[r2SCAN+rVV10] amorphous SiO2 slab bearing 4.1 OH per square nanometer of surface, band of the O-H stretch of hydrogen-bonded OH bonded to Si (the higher in wavenumber of 2 such; 2 modes per cell) at the reacting site after the step O-H* + SiMe3Cl → O-SiMe3* + HCl, A_cell = 1.5 nm² (remark: one small patch, and a learned potential made the glass; the product may have lower forms): mean length of the stretching bonds = 0.972 Å, Cartesian force constant between the bond's two atoms (along the bond) = 44.6 eV/Å², hydrogen-bond length from H to O = 1.90 Å
[r2SCAN+rVV10] Si(100)-(2×1) with 0.5 ML OH and 0.5 ML H (one of each on every dimer, OH all on one side of the row), band of the O-H stretch of OH bonded to Si (4 modes per cell), A_cell = 1.2 nm²: mean length of the stretching bonds = 0.963 Å, Cartesian force constant between the bond's two atoms (along the bond) = 49.2 eV/Å²